Simulation summary

AuPd4In3 in P-6m2 (on the lattice of AuAg4In3) was studied in r2SCAN meta-GGA, where its calculated band gap equals 0.00 eV.

hcp copper was studied in DFT (PBEsol), where its density equals 9.203 g/cm³, its mean distance to the nearest neighbour equals 2.531 Å, its lattice constant a equals 2.531 Å, its lattice constant c equals 4.132 Å and its mean distance from the Cu site to its 12 nearest neighbours equals 2.531 Å. As measured, Cu (fc cubic, Fm-3m) has a density of 8.96 g/cm³ (293 K).